Simulation summary

3C-silicon carbide, native silicon interstitial (Si$_{i}$), 3C polytype, charge +1, spin 1/2, about Cs symmetry, nucleus: Si with 3 C at 1.75 to 1.95 Å and 4 Si at 2.14 to 2.48 Å, part of the defect and with the most spin by r²SCAN on HSE06 geometries (remark: this charge is never the stable one; the state is in doubt; the isotropic part lacks core polarization) => isotropic ²⁹Si hyperfine coupling a -566 MHz, axial ²⁹Si hyperfine coupling b (A∥ = a + 2b) -46.7 MHz